{"formula": "amorphous Al2O3 with 7.2 OH/nm²", "case": "reaction [C6H13S]* + Mo(CO)6 → [C6H13S]Mo(CO)5* + CO at a full inhibitor layer of hexanethiol (bound by HexSH + OH* → C6H13S* + H2O; 4.5 per nm²), less one molecule per cell,, 1.11 nm² of surface per supercell", "xc": "optB88-vdW//r2SCAN+rVV10", "remark": "not checked against measurements; one patch of a glass that a learned potential made; the slab has a lower form", "energy of the transition state with respect to the separated reactants [eV]": 1.62, "ΔE‡ (from the adsorbed state) [eV]": 2.35, "reaction energy to the adsorbed products, relative to the separated reactants [eV]": 0.81, "ΔE_rxn (separated reactants → separated products) [eV]": 0.81}